formula & space group & case & theory & result \\
\hline
ScAlN$_2$ & Pmn2$_1$ & - & PBEsol & static ε$_r$ 17.0 \\
alpha-TiCl$_3$ & - & 2D form, 1-layer-thick film & LDA & formation energy -1.85 eV/atom \\
HfNi$_3$ & P6$_3$/mmc & Zr on the Hf site ($\mathrm{Zr_{Hf}}$), 1 of 6 replaced & PBE & substitutional energy 0.20 eV \\
Li & Im-3m & - & TPSS & D(E) averaged from about 0.4 eV below to about 0.4 eV above E$_F$ 0.487 states/eV per atom \\